* aluminum and tantalum co-doped o-HfO₂ (Pbcn), dopant contents 6.25% Al and 6.25% Ta of cation sites, epitaxially strained to the (001) plane of the polar phase at 0% biaxial strain, in its own lowest-energy orientation, single Hf₂₈Al₂Ta₂O₆₄ SQS: r2SCAN meta-GGA (remark: not checked against measurements) shortest axis of the pseudocubic unit cell 4.991 Å, second-longest pseudocubic lattice parameter 5.256 Å, largest pseudocubic lattice parameter 5.589 Å
* zirconium boride (ZrB₂) in P6/mmm, #191, bismuth on the zirconium site (Bi_Zr), element-rich limits at μi = μi(pure element) or where a vacancy formation energy reaches zero, other compounds neglected: PBEsol on r2SCAN geometries (remark: not checked against measurements; may not be converged with the cell's size) solution energy of Bi under Zr-rich conditions, relative to bulk Bi 8.11 eV, solution energy of Bi under B-rich conditions, relative to bulk Bi 4.87 eV
* clean Cu(100), ordered monolayer of the thiol C7H8S (R-SH → RS* + ½ H2, R = benzyl), 5.26 × 10¹⁴ molecules/cm², 2 per cell: optB88-vdW on rev-vdW-DF2 geometries (remark: not checked against measurements; noisy by about 0.05 eV) work function Φ of the uncoated substrate 4.83 eV
* amorphous phase of In-Ga-Zn-O with 10:1:1 cation stoichiometry, O atom (of a hydroxyl; neighbours Zn at 2.00 Å (which has 5 O), In at 2.24 Å (6 O), In at 2.32 Å (6 O); H at 0.990 Å; 0.99 Å from the defect) at interstitial H (charge +1; as a hydroxyl; nearest metals Zn at 2.5 Å, In at 2.8 Å, In at 2.9 Å, In at 3.0 Å and In at 3.0 Å): r2SCAN ΔSCF (remark: a learned potential made the glass; the structure isn't a minimum in HSE06; includes a lasting rearrangement of the glass; without the cell's charged background, about 0.2 eV higher per unit of positive charge) O 1s core-level binding energy shift relative to the O average in the defect-free film 1.34 eV
* SiO2 on 4H-SiC(1-100), Si atom (bonded to 4 C at 1.84 to 1.93 Å; 2.1 Å from the defect's centre; 1.1 Å into the 4H-SiC from the interface) at interstitial H (charge -1; 1.7 Å into the 4H-SiC from the interface) in a stack: PBEsol ΔSCF on HSE06 geometries (remark: atoms' shifts narrowly missed their lab check; one small model of the interface; the frozen core made Si's shifts 12% too large in test molecules) Si 2p BE shift vs. the same atom without the defect -0.51 eV, Si 2p binding-energy shift excluding final-state screening, vs. the same atom with no defect -0.53 eV, Si 2p chemical shift due to final-state effects, relative to the same atom in the defect-free system 0.02 eV
* amorphous In2O3, reaction In-O + H2 → In-H + H-O of one molecule with one In-O bond, at one 2.05 Å bond picked for a low product, with the attacked In bonded to 5 O, and the leaving O to 3 In at angles of 100° and 141° to the bond: PBE0-D3(BJ) on r2SCAN+rVV10 geometries (remark: barely checked against measurements; a learned potential made the glass; probably about 0.2 eV too low, to judge by coupled cluster on molecules; the search is unsure in glasses with a metal; reducing the cations instead may be far more favourable; the attacked bond doesn't fully break) E(TS) − E(free molecule) − E(empty glass) 1.07 eV, activation energy Ea from the lowest-energy pre-reaction state at the bond 0.35 eV
* Ru substituting for Ti at the coincidence interface of C54 TiSi2(001) with Ta-terminated WC-type TaN(0001), one solute atom per 1.38 nm², matched at 7:19 surface cells, rotated by 4.2°, TaN strained by -1.2% and -1.8%, with a the shortest axis and c the longest: r2SCAN meta-GGA (remark: not checked against measurements; an idealized interface, with no sites tried inside the TaN; the host has moments that may be an artifact; the conductor would break within itself first) free-surface segregation energy (substitutional, bulk TiSi₂ reference, solute on the TiSi₂ fracture face, negative = binding) -1.02 eV
* polar orthorhombic (Pca21) ZrO2 with La on 6.25% of the cation sites and compensating vacancies on 1.56% of the O sites, clamped to the polar phase's (111) plane at -1% biaxial strain, in its own lowest orientation, one quasi-random Zr30La2O63 cell: r2SCAN+rVV10 effective coordination number of lanthanum 6.6, mean bond length at La sites 2.389 Å, effective coordination number of zirconium 6.6, mean bond length at Zr sites 2.138 Å, effective coordination number of oxygen 3.3, mean bond length at O sites 2.143 Å